DFT results

Y2Mg3Co2 (space group Cmmm) | r2SCAN | K0 51 GPa
rhombohedral C2 Ca1 O6 Sn1 (space group R-3) | r2SCAN | K0 77 GPa